Simulation summary

Task: estimate the Boltzmann equation in r2SCAN result for AuScS2 (R-3m).
Answer: fraction of the phonon thermal conductivity carried by interband tunneling at 300 K (r2SCAN BTE) 1.34 %, max-to-min anisotropy ratio of the phonon thermal conductivity at 300 K from r²SCAN BTE calculations 1.38, 300 K lattice thermal conductivity (LTC) in the lowest-κ direction from r2SCAN Boltzmann transport calculations 6.86 W m-1 K-1, ⟨Γ/ω⟩ (phonon BTE, r2SCAN, 300 K) 1.80 % and average lattice thermal conductivity at 300 K from the Boltzmann transport equation with r2SCAN 7.74 W m-1 K-1

Task: estimate the DFT (r2SCAN) result for Tb4Zn3Al (Im-3m).
Answer: formation enthalpy -0.40 eV atom⁻¹

Task: estimate the Boltzmann equation in the hybrid HSE06 result for ordered Mg0.25Zn0.75Se (I-42m).
Answer: wave-like tunneling fraction of κ_L at 300 K from the Boltzmann transport equation with HSE06 1.00 %, max/min LTC anisotropy at 300 K (DFT-HSE06 + BTE) 1.01, lattice thermal conductivity along the least conductive direction at 300 K (BTE, HSE06) 12.92 W m-1 K-1, average phonon broadening relative to mode frequency at 300 K from the BTE with the HSE06 hybrid functional 0.90 % and average lattice thermal conductivity at 300 K (HSE06) 12.94 W m-1 K-1

Task: estimate the DFT (r2SCAN) result for ZnGaPS (Pmn21) (temperature: 300).
Answer: r2SCAN-BTE phonon thermal conductivity at 300 K, maximised over all directions 32.98 W m-1 K-1, lattice contribution to the thermal conductivity at 300 K (directional average, single isotope per element, r2SCAN + BTE) 32.57 W m-1 K-1, τ_4ph⁻¹/τ_tot⁻¹ for heat-carrying modes (r2SCAN-BTE, T = 300 K) 10.9 %, Λ at κ_cum/κ_L = 0.5 (r2SCAN phonon BTE, 300 K) 545.2 nm, BTE-calculated LTC along the a axis at 300 K using r2SCAN 32.98 W m-1 K-1 and phonon thermal conductivity along b at 300 K from r²SCAN Boltzmann transport calculations 29.57 W m-1 K-1

Q: What does r2SCANh give for Bi2TeO6 (P21/c)?
A: The cell volume per atom is 13.1 Å^3/atom.

Q: What does DFT (r2SCAN) give for CuZn2AlTe4 (I-42m)?
A: The r2SCAN-BTE phonon thermal conductivity at 300 K, maximised over all directions is 11.27 W m-1 K-1.

Task: estimate the DFT (r2SCAN) result for the (110) CeAg2Si2 surface (I4/mmm).
Answer: work function 3.84 eV

Q: What does Ziman's formula (on r2SCAN's electron-phonon coupling, with PBEsol's spin-orbit correction) give for TaMoTe4 (Pmn21)?
A: The temperature coefficient of the phonon-limited resistivity at 300 K (r2SCAN, with any spin-orbit correction) is 0.351 % per K.

Task: estimate the hybrid DFT (HSE06) result for CuZn2GaTe4 (I-42m) (remark: with a line 92% as strong at 175 cm⁻¹).
Answer: position of the strongest IR peak (HSE06) 203 cm^-1

Task: estimate the DFT (r2SCAN) result for 1:2 ordered perovskite Ba3CoNb2O9.
Answer: cell volume per atom 13.7 Å^3/atom

Task: estimate the DFT (r2SCAN) result for Ruddlesden-Popper Sr3Hf2O7 (Cmc21).
Answer: calculated bandgap energy 4.76 eV

Q: What does r2SCAN+rVV10 give for InGeS3 (P-31m)?
A: The bulk modulus K is 35 GPa.

Q: What does r2SCAN+rVV10 give for CsSb2F7 (C2/c)?
A: The magnetic moment is 0.00 μ_B/atom.

Q: What does DFT (r2SCAN) give for KAu3Ge2 (Cmcm)?
A: The formation enthalpy is -0.17 eV atom⁻¹.

Q: What does DFT (r2SCAN) give for LaBN2 (P-1)?
A: The volumetric mass density is 5.78 g/cm^3, the formation energy with respect to competing phases is -12 meV/atom and the crystal binding energy relative to isolated atoms is 6.49 eV atom⁻¹.

Q: What does r2SCAN+U give for BiMg2MnO6 (P1)?
A: The volumetric mass density is 6.08 g/cm^3 and the formation energy with respect to competing phases is 106 meV/atom.